Na$_{3}$OCl (Pm$\bar{3}$m, cubic), Pb$_\text{Na}$, site fraction 1/24 / PBEsol / substitution energy E$_{sub}$: 2.76 eV
tetradymite-type Sb$_{2}$SeTe$_{2}$, Bi$_\text{Te}$, site fraction 1/14 / PET-OMat-S (machine-learned potential) (remark: doubtful: it includes the strain energy of another functional's geometry) / substitution energy E$_{sub}$: 0.53 eV
ZrMoS$_{3}$Te (P3m1, trigonal), vanadium replacing Zr, site fraction 1/4 / MACE-MPA-0 (machine-learned potential) (remark: doubtful: it includes the strain energy of another functional's geometry) / substitution energy E$_{sub}$: 0.97 eV
ordered BaZr$_{0.5}$Ti$_{0.5}$O$_{3}$ (Fm$\bar{3}$m, cubic), Nb$_\text{Ti}$, site fraction 1/4 / PBEsol (remark: doubtful) / substitution energy E$_{sub}$: 1.28 eV
ordered TiSi$_{0.5}$Ge$_{0.5}$ (Pmmm, orthorhombic), Ga$_\text{Ge}$, -1.2% biaxial strain in the (100) plane (indexed on the ordered cell), 1 in 8 / r2SCAN+D3(BJ) / substitution energy E$_{sub}$: 0.06 eV
TiSiO$_{4}$ (Cmmm, orthorhombic), Nb$_\text{Ti}$, site fraction 1/4 / PBE (remark: doubtful: it includes the strain energy of another functional's geometry) / substitution energy E$_{sub}$: 1.52 eV
3C-SiC, N$_\text{C}$, site fraction 1/16 / PBEsol+D3 (remark: doubtful: it includes the strain energy of another functional's geometry) / substitution energy E$_{sub}$: -0.84 eV
Al4Te2SeS (P3m1), Zn substituting for Al (site 2 of 4), 1 in 16 / MACE-MPA-0+D3(BJ) (machine-learned potential) / substitution energy E$_{sub}$: 0.45 eV
PtS (P4$_{2}$/mmc, tetragonal), Cl$_\text{S}$, site fraction 1/16 / PET-OMat-S (machine-learned potential) / substitution energy E$_{sub}$: 1.18 eV
Nb$_{2}$CP MAX phase, O$_\text{C}$, site fraction 1/8 / SevenNet-l3i5 (machine-learned potential) / substitution energy E$_{sub}$: -1.37 eV
beta-Si3N4 (P63/m), C substituting for N (site 2 of 2), 1 in 24 / SevenNet-0 (machine-learned potential) / substitution energy E$_{sub}$: 3.61 eV
ordered Hf$_{0.75}$Zr$_{0.25}$O$_{2}$ (Amm2, orthorhombic), Sc$_\text{Hf}$ (site 1 of 2), site fraction 1/6 / PET-OMat-S (machine-learned potential) / substitution energy E$_{sub}$: 2.78 eV
ordered Sn$_{0.25}$Si$_{0.75}$C (P3m1, trigonal), As$_\text{C}$ (site 1 of 4), -1.5% biaxial strain in the (0001) plane (indexed on the ordered cell), 1 in 16 / r2SCAN / substitution energy E$_{sub}$: 3.81 eV
TaNbCo4 (F-43m), W substituting for Nb, 1 in 4 / PET-OMat-S (machine-learned potential) / substitution energy E$_{sub}$: 0.52 eV
ordered W$_{0.5}$Mo$_{0.5}$SeS (P3m1, trigonal), Br$_\text{Se}$ (next to 3 W), site fraction 1/8 / PBE+D3(BJ) / substitution energy E$_{sub}$: 1.32 eV
C15b MgCu$_{4}$Sn, Al$_\text{Mg}$, site fraction 1/4 / PBEsol / substitution energy E$_{sub}$: 0.53 eV
ordered WS$_{1.75}$Se$_{0.25}$ (P3m1, trigonal), Cl$_\text{S}$ (site 1 of 7), site fraction 1/28 / PBE+D3(BJ) / substitution energy E$_{sub}$: 1.68 eV
buetschliite (K$_{2}$CaC$_{2}$O$_{6}$), Sr$_\text{K}$, site fraction 1/8 / WC / substitution energy E$_{sub}$: 0.63 eV
AuBr (P4$_{2}$/ncm, tetragonal), Zn$_\text{Au}$, 1-in-16 doping, with -1.6% equibiaxial strain parallel to (001) / PET-OMat-S+D3(BJ) (machine-learned potential) / substitution energy E$_{sub}$: -0.50 eV
ordered Ge$_{0.375}$Si$_{0.625}$ (Pmm2, orthorhombic), Ga$_\text{Ge}$ (site 1 of 3), site fraction 1/12 / PBE (remark: doubtful: it includes the strain energy of another functional's geometry) / substitution energy E$_{sub}$: 0.40 eV
Li2MgSi (P-43m), N substituting for Si, 1 in 8 / PBEsol / substitution energy E$_{sub}$: 0.85 eV
BaCu$_{2}$As$_{2}$ (I4/mmm, tetragonal), Co$_\text{Cu}$, site fraction 1/10 / LDA (remark: doubtful: it includes the strain energy of another functional's geometry) / substitution energy E$_{sub}$: -0.22 eV
VMoN$_{2}$ (P$\bar{6}$m2, hexagonal), Sn$_\text{Mo}$, site fraction 1/8 / PBEsol / substitution energy E$_{sub}$: 4.83 eV
CuTi$_{2}$S$_{4}$ (I4$_{1}$/amd, tetragonal), Ga$_\text{Cu}$, site fraction 1/4 / PBEsol / substitution energy E$_{sub}$: 0.01 eV
Zr$_{5}$Al$_{2}$C$_{3}$ (C2/m, monoclinic), N$_\text{C}$ (site 1 of 2), site fraction 1/9 / PBEsol / substitution energy E$_{sub}$: -2.18 eV
Ge$_{11}$Si (P1, triclinic), Sb$_\text{Ge}$ (site 3 of 11), site fraction 1/22 / r2SCAN+rVV10 (remark: doubtful: it includes the strain energy of another functional's geometry) / substitution energy E$_{sub}$: 0.84 eV
SrS2 (I4/mcm), Br substituting for S, 1 in 16 / LDA (remark: doubtful: it includes the strain energy of another functional's geometry) / substitution energy E$_{sub}$: 0.06 eV
MnFe$_{2}$Al (I4/mmm, tetragonal), Cr$_\text{Mn}$, site fraction 1/8 / PBEsol / substitution energy E$_{sub}$: 0.05 eV
GaBP$_{2}$ (R3m, rhombohedral), Cd$_\text{Ga}$, site fraction 1/7 / rev-vdW-DF2 / substitution energy E$_{sub}$: 1.76 eV
MgZn$_{2}$O$_{3}$ (P$\bar{3}$m1, trigonal), Ag$_\text{Mg}$, biaxially strained by +3% in the (0001) plane ({111} in cubic notation), substituted fraction 1/4 / MACE-MPA-0 (machine-learned potential) / substitution energy E$_{sub}$: 5.87 eV
CrO$_{3}$ (Ama2, orthorhombic), Cl$_\text{O}$ (site 3 of 3), site fraction 1/24 / rVV10 / substitution energy E$_{sub}$: 1.83 eV
Ba$_{2}$LaNbO$_{6}$ (C2/m, monoclinic), F$_\text{O}$ (3-fold site), site fraction 1/18 / SevenNet-l3i5 (machine-learned potential) / substitution energy E$_{sub}$: -0.76 eV